1. amorphous In-Ga-Zn oxide (In:Ga:Zn = 3:1:1), In atom (bonded to 5 O at 2.03 to 2.35 Å) (the lower in coupling of 2 such), defect-free, quenched sample 7: LAK on r2SCAN geometries (remark: such values missed their lab check, which had only other elements; a learned potential made the glass) ¹¹⁵In NMR quadrupolar coupling parameter C_Q -247 MHz
2. (101) surface of α-cristobalite SiO₂ with 4.9 Q³ silanols per nm², reaction O-H* + TiCp(NMe2)3 → O-Ti(C5H5)(NMe2)2* + HNMe2 (first ligand exchange), computational cell spanning 1.63 nm^2: HSE06-D3(BJ)//r2SCAN+rVV10 with a ωB97M-V cluster correction (remark: not checked against measurements; includes a rearrangement after desorption) energy required to desorb the gaseous product -0.27 eV
3. clean Ir(111), ordered monolayer of the thiol C10H5F17S (R-SH → RS* + ½ H2, R = 1H,1H,2H,2H-perfluorodecyl), 3.14 molecules/nm², 2 per cell: r2SCAN+rVV10 on rev-vdW-DF2 geometries (remark: not checked against measurements) work function of the surface without the monolayer 5.65 eV
4. copper-doped ZnTe (F-43m) with a dopant concentration of 5.6×10²⁰ atoms/cm³ (3.12% of the zinc replaced), periodic impurity array (q = 0), undoped r2SCAN+rVV10 latt. params., w/o SOC: r2SCAN (remark: the same calculation in HSE06 missed its lab check) computed energy gap change due to doping, between the band edges of host character -0.102 eV
5. initially bare Al(110), then modified (added O: 8.9 per nm²), recoil ejection of O from the surface, kick along the outward normal to the O atom, which has 2 O-Al bonds to the surface and is outermost, 0.90 nm² cell at 0 K: r2SCAN molecular dynamics (remark: this method missed its lab check on differences between elements' cohesive energies; from the kinematics of one elastic head-on hit from behind, so not a sputtering threshold) E_min for He ions to deliver the threshold recoil 16.7 eV, E_min for Ne ions to deliver the threshold recoil 10.9 eV, E_min for Ar ions to deliver the threshold recoil 13.1 eV, E_min for Kr ions to deliver the threshold recoil 19.9 eV, E_min for Xe ions to deliver the threshold recoil 27.7 eV, electron energy Ee required to produce the threshold recoil in a head-on elastic collision 72.9 keV
6. bilayer of a-ZrO₂ on top of a-SiO₂, Zr atom (bonded to 6 O at 1.94 to 2.32 Å; 3.5 Å from the defect's centre; 1.3 Å into the amorphous ZrO2 from the interface) at interstitial H (charge +1; 4.6 Å into the amorphous ZrO2 from the interface) in a stack: HSE06 (remark: one small model of the interface) IAO partial charge on Zr in the ground state 1.67 e
7. amorphous Ga-Zn mixed oxide with a molar Ga-to-Zn ratio of 1:1, H atom (of a hydroxyl; nearest O at 0.984 and 1.98 Å; its O has Zn at 1.96 Å (which has 3 O), Zn at 2.13 Å (4 O), Zn at 2.25 Å (4 O)) at an O vacancy holding two H (charge +2; as one H on metal and a hydroxyl; the missing O was bonded to 1 Ga and 2 Zn; nearest metals Ga at 1.7 Å, Zn at 2.1 Å, Zn at 2.1 Å, Zn at 2.9 Å and Zn at 3.8 Å): LAK on r2SCAN geometries (remark: such values missed their lab check, which had only other elements; a learned potential made the glass) ²H C_Q 0.242 MHz, electric field gradient asymmetry parameter 0.02
8. GaAs, nearest-neighbor As_Ga–Vac_Ga pair, charge -2, spin 1/2, about Cs symmetry, nucleus: As with 3 Ga at 2.47 to 2.51 Å and 1 As at 2.54 Å, 4.19 Å from the atom with the most spin, mean of 2 alike: HSE06 (remark: the isotropic part lacks core polarization; in a test radical the isotropic part was over 25% off the all-electron value) ⁷⁵As hyperfine principal component A1 (ordered by increasing magnitude) 128 MHz, intermediate-magnitude principal value of the ⁷⁵As hyperfine tensor 130 MHz, ⁷⁵As hyperfine principal component Azz (largest in magnitude) 273 MHz
9. amorphous InGaZnO₄ with 6.9 OH/nm², band of the bend of OH bonded to Hf and In (the lower in wavenumber of 2 such; one mode per cell) at the reacting site before the step O-HfCl3* + H2O → O-HfCl2(OH)* + HCl (earlier: HfCl4 binds at O-H and loses Cl as HCl), slab model with a cell area of 1.2 nm²: rev-vdW-DF2 (remark: not checked against measurements; one small patch, and a learned potential made the glass; other bonds also changed, which the equation doesn't show) infrared intensity I⊥ (per cell, field perpendicular to the surface plane) 38 km/mol
10. ordered In₀.₇₅Al₀.₂₅As [P4̄3m], Pt_Al, chemically ordered alloy, growth conditions giving the lowest formation energy, Δμ(Pt) = -1.24 eV, Δμ(Al) = -0.94 eV with respect to elemental Pt and Al: r2SCAN+rVV10 with HSE06 band edges (remark: a lower state may be missing; not checked against measurements) formation energy in the +1 charge state with the Fermi level at the valence band maximum 2.39 eV, formation energy in the 0 charge state with the Fermi level at the valence band maximum 2.80 eV, defect formation enthalpy with the Fermi energy at midgap 2.80 eV
11. amorphous Ga-Zn mixed oxide with a molar Ga-to-Zn ratio of 2:1, Ga atom (bonded to 5 O; to 4 O without the defect; 2.42 Å from the defect) at interstitial H (charge -1; as a hydroxyl; nearest metals Ga at 2.4 Å, Ga at 2.5 Å, Ga at 2.6 Å, Ga at 2.8 Å and Zn at 3.0 Å): r2SCAN (remark: such values missed their lab check; a learned potential made the glass; metals trap two of the electrons; includes a lasting rearrangement of the glass) ⁷¹Ga NMR quadrupolar coupling parameter C_Q 15.2 MHz, electric field gradient asymmetry parameter 0.10
12. InAl3P4 [P-43m], Ga on Al's site, an ordered alloy: r2SCAN Bader charge of the Ga atom in charge state 0 0.93 e
13. Al₂Cu [I4/mcm], freestanding 3.11 nm (110) film, 29 atomic layers, Al termination on both faces, as-cut d12 = 1.35 Å to the subsurface Al layer, ordered O overlayer on the top face, coverage 4.9 atoms nm⁻², T = 300 K, I ∥ [001]: r2SCAN (remark: not checked against measurements) ballistic Landauer conductance per width 25.6 G₀/nm, ballistic conductance per unit area 0.638 ×10¹⁵ S/m², ballistic conductance per unit area relative to bulk 0.572, σ/σ_bulk (same constant τ) 0.419, fraction of the adsorbate-free film's ballistic conductance along the same lattice direction 0.725
14. amorphous In-Ga-Zn-O (In:Ga:Zn = 2:3:1), O atom (neighbours Zn at 1.98 Å (which has 5 O), In at 2.14 Å (6 O), In at 2.22 Å (4 O), In at 2.35 Å (6 O); 3.53 Å from the defect) at an O vacancy (charge 0; the missing O was bonded to 1 In, 1 Ga and 1 Zn; nearest metals In at 1.8 Å, Ga at 2.0 Å, Zn at 2.2 Å, In at 3.3 Å and In at 3.5 Å): HSE06 on r2SCAN geometries (remark: such values missed their lab check; a learned potential made the glass; includes a lasting rearrangement of the glass) C_Q(¹⁷O) -2.05 MHz, electric field gradient asymmetry parameter 0.16
15. SiH₂Cl₂* → SiHCl₂* + H* over Si-terminated TaSi₂(101̄2) in the presence of 7.9 CH₃O per nm², periodic surface cell of 1.53 square nanometres: harmonic transition-state theory on r2SCAN+rVV10//rev-vdW-DF2 (remark: the same calculation in rev-vdW-DF2 missed its lab check on clean surfaces' barriers; the layer has a lower arrangement that the search missed; the surface itself rearranges; counts from the reactant's rearranged layer; the top may be too high, as its layer is in a higher form than the reactant's; the search may have missed a lower arrangement of the layer; may include a further rebuilding of the surface; the barrier may be too low, as DFT didn't follow the whole path) log₁₀ of the reaction probability per gas-surface collision at 300 °C, without blocking by the layer -7.4
16. the gas-phase protolysis Si(CH3)3(N(CH3)2) + CH3C(O)OH → Si(CH3)2(N(CH3)2)(OC(CH3)(O)) + CH4: ωB97M-V//ωB97X-D3(BJ) (remark: this method missed its lab check on activation energies) activation enthalpy ΔH‡ at 298 K for the singlet pathway from isolated reactants 147.2 kJ mol⁻¹